Calculated properties

compound, space group, system, method, remark, result
BiO₄Sc, #13, -, r²SCAN, -, lowest zone-centre optic mode frequency (negative when imaginary) 116.7 1/cm; ε∞ (isotropic average) 5.420; long-wavelength refractive index n∞ averaged over polarisation directions 2.328
AgCuGaIr, #216, -, PET-OMAD-S (machine-learned potential), -, lowest zone-centre optic mode frequency (negative when imaginary) 127.7 1/cm
GeKMg₃P₄Rb, #3, +2.4% uniaxial strain along [001], GGA-PBEsol, -, lowest zone-centre optic mode frequency (negative when imaginary) 48.39 1/cm
ordered HgS₀.₄Se₀.₂Te₀.₄, #12, on the lattice of Sn5S2SeTe2, r²SCAN, -, lowest zone-centre optic mode frequency (negative when imaginary) -83.29 1/cm
AgAlTe₂ (silver aluminum telluride), #115, -, ωB97X, -, lowest zone-centre optic mode frequency (negative when imaginary) 51.70 1/cm
LiRuBr4, I-4, -, SevenNet-0 (machine-learned potential), -, lowest zone-centre optic mode frequency (negative when imaginary) 36.69 1/cm
BrI₂Sc, #12, at 3 GPa, MACE-MPA-0+D3(BJ) (machine-learned potential), -, lowest zone-centre optic mode frequency (negative when imaginary) 37.07 1/cm
CaCo₂O₆, #162, +2.25% uniaxial strain along [11-20], r²SCAN, "doubtful: the cells may differ in a second way, such as a distortion that only some of them made, so their differences needn't come from the stated change", lowest zone-centre optic mode frequency (negative when imaginary) -288.2 1/cm